Computed values

MS-B86bl predicts that Nb3Ru5Ni4 (Pmmm) (-3% biaxial strain in the (100) plane, other dimensions held) has a calculated electronic band gap of 0.00 eV. HISS predicts that Sr2Mg2SiGa (P21/m, monoclinic) has a calculated electronic band gap of 0.00 eV. optB88-vdW predicts that rock-salt GaTe (at 4 GPa) has a calculated electronic band gap of 0.00 eV. As measured, GaTe (layered, C2/m) at ambient pressure has a band gap of 1.66 eV (300 K). HSE06 predicts that La4Al2O (I4/mmm, tetragonal) (+3.6% shear strain between [110] and [001]) has a calculated electronic band gap of 0.00 eV. HSEsol gives Au3NbTe4 (P-42m, tetragonal) a calculated electronic band gap of 0.00 eV. r²SCAN gives Na2MgTiS4 (I-42m) a calculated electronic band gap of 2.11 eV. GAM predicts that V5Se4 (I4/m, tetragonal) (on the lattice of Ta5Se4) has a calculated electronic band gap of 0.00 eV. HISS predicts that Fe5CoPd2Ni2 (P4/mmm, tetragonal) (-1% biaxial strain in the (001) plane) has a calculated electronic band gap of 0.00 eV. ωB97X gives Mg6NAsBi2 (Fm-3m, cubic) a calculated electronic band gap of 4.11 eV. r²SCAN gives Tm3PbB (Pm-3m) (on the lattice of Tm3PbC) a calculated electronic band gap of 0.00 eV. rev-vdW-DF2 gives InGa7Se7S (P3m1) (at 3 GPa) a calculated electronic band gap of 0.70 eV. HSE06 gives La4As2SSe2 (C2/m, monoclinic) (+2% uniaxial strain along [010]) a calculated electronic band gap of 0.00 eV. DD-r2SCANH gives CdI3 (C2, monoclinic) (+2.4% biaxial strain in the (100) plane, other dimensions held) a calculated electronic band gap of 3.58 eV. HSE06+D3 gives C22H17N (C2, monoclinic) (at 1 GPa) a calculated electronic band gap of 3.66 eV. HSE06 predicts that NaScS2 (P63/mmc, hexagonal) has a calculated electronic band gap of 2.69 eV. CAM-B3LYP gives In3Ga4AlAs8 (Pm, monoclinic) (-1% biaxial strain in the (010) plane) a calculated electronic band gap of 3.12 eV. DD-RSH-CAM gives ZnTiO3 (R-3, rhombohedral) (R-3 order with 38% unlike pairs) a calculated electronic band gap of 5.21 eV. Measurements on ZnTiO3 (c-ZnTiO3) find an optical gap of 3.36 eV (assigned to this phase in a multiphase sol-gel powder, DR UV-vis). HSE06+D3 predicts that C7H6Cl4N2O2 (Cc, monoclinic) (at 2 GPa) has a calculated electronic band gap of 3.82 eV. TPSS gives SrZn5P4 (P-3m1, trigonal) a calculated electronic band gap of 0.00 eV. PBEsol gives Cd5ZnS3Te3 (Cm) a calculated electronic band gap of 0.61 eV. HSE06 predicts that CsPbBr3 (R-3c) has a calculated electronic band gap of 2.63 eV. GW (G0W0 from r2SCAN) gives Rb2CaBr4 (I4/mmm, tetragonal) a calculated electronic band gap of 6.64 eV. rMS-RPBEl predicts that In4N2PAs (Pmm2, orthorhombic) has a calculated electronic band gap of 0.00 eV. LDA predicts that 9R-ZnS has a calculated electronic band gap of 1.93 eV. Experiment gives ZnS (zincblende, F-43m) a band gap of 3.7 eV (300 K).